AgAl4 (I4/mmm), Cd substituting for Ag, 1 in 5 | r2SCAN+rVV10 (remark: doubtful) | average DOS within approximately ±0.4 eV of the Fermi level: 0.330 states/eV per atom
InAlBSb3 (Cm), (010) surface, 6.2 Å film | PBEsol | surface energy γ: 0.58 J m⁻²
ζ-V4C3 (11-20), t_film = 5.8 Å | HSE06 | average DOS within approximately ±0.2 eV of the Fermi level: 0.420 states/eV per atom
Zr3RuRh2 (No. 164), Ti incorporated on the Zr sublattice (TiZr) (next to 5 Rh and 3 Ru), substituted fraction x = 1/18 | r2SCAN+D3(BJ)+SOC | average DOS within approximately ±0.4 eV of the Fermi level: 0.856 states/eV per atom
Ti2InN (No. 194), B incorporated on the N sublattice (BN), substituted fraction x = 1/8 | LDA | average DOS within approximately ±0.4 eV of the Fermi level: 0.520 states/eV per atom
Co2RhNi2Al5 (No. 38) | SCAN | average DOS within approximately ±0.4 eV of the Fermi level: 0.456 states/eV per atom
SrLaCu2As2 (P-3m1), neutral Xe interstitial, 24-atom cell, from the pure elements | PET-OMAD-S (machine-learned potential) | formation energy: 5.73 eV
ZnMoN2 (P63/mmc), (11-20) surface, 7.2 Å film | r2SCAN+rVV10 (remark: doubtful: the gap is so narrow that the bands may be crossed or inverted) | calculated minimum direct band gap: 0.092 eV
IrNi6Ag (No. 69) | r2SCAN | calculated band gap: 0.00 eV
VNbO4 (Pmma) | PBEsol+DMFT | largest long-lived d-shell local moment in the paramagnetic state: 1.876 μB | maximum equal-time d-shell moment: 2.155 μB
YFeSi (No. 129), La incorporated on the Y sublattice (LaY), substituted fraction x = 1/8 | r2SCAN | a: 4.048 Å | lattice parameter c: 6.528 Å | mean dopant–neighbour distance over the 10 closest atoms: 3.080 Å | per-atom volume change ΔV/V_0: 1.619 %
SnGeSSe (No. 11) | rev-vdW-DF2 | volume: 24.2 Å^3/atom
MoCr8 (101) (No. 139), t_film = 10.8 Å | PBEsol | average DOS within approximately ±0.2 eV of the Fermi level: 0.969 states/eV per atom
PrPd2Si2 (100) (No. 139), t_film = 4.1 Å | PBEsol (remark: not the ground state) | calculated band gap: 0.00 eV
Ti2Fe3As2 (No. 160) | PBEsol | calculated widest DOS gap near the Fermi level E_F: 0.738 eV | calculated HOMO-LUMO gap: 0.738 eV
Pb4Sn2Mg2Te3S5 (P1) | sX-LDA | calculated band gap: 0.85 eV